Simulation summary

La2Cu2SbP (space group P-6m2) was studied in DFT (PBEsol), where its bulk modulus equals 93 GPa.
Within r2SCAN meta-GGA, CoNiCu₄ (space group P4/mmm, no. 123) is found to have a DOS within ~0.4 eV of EF of 0.683 states/eV per atom, a spin polarization near the Fermi level of -21.33 %, a maximum phonon frequency at Γ (simulation cell) of 275.2 cm-1 and a largest atomic spin magnetic moment of 1.929 μ_B.
Within HSE06 hybrid DFT, ordered Ge₀.₃Si₀.₇ (space group Imm2, no. 44) is found to have a lattice parameter a of 3.893 angstrom, a cell parameter along the b axis of 3.895 angstrom, a cell length c of 27.54 angstrom, a D_calc of 3.297 g/cm3, an average nearest-neighbor distance of 2.377 angstrom and a shortest bond length from Ge to its first coordination sphere of 2.392 angstrom.
Within MACE-MPA-0 (machine-learned potential), ordered Ti₁.₅Hf₀.₅CN (space group Cmmm, no. 65) (remark: without LO-TO splitting) is found to have a highest optical phonon frequency at Γ of 737 cm-1.